| Formula | Case | Functional | Remark | Log10 of the equilibrium fractional coverage by the intact molecule, ignoring reactions (250 °C) |
|---|---|---|---|---|
| methylated a-SiO₂ slab modeling SiOCH, bearing 2.8 Si-CH₃ groups and 1.4 OH groups per nm² | tricarbonyl(trimethylenemethane)ruthenium adsorbed on a full inhibitor layer of pivalic acid (bound by tBuCOOH + OH* → C5H9O2* + H2O; 0.7 per nm²), 1.45 nm² cell, gas at 10 Pa | transition-state theory on r²SCAN+rVV10 | not checked against measurements; one patch of a glass that a learned potential made; the slab may have a lower form; with estimated vibrations | -9.1 |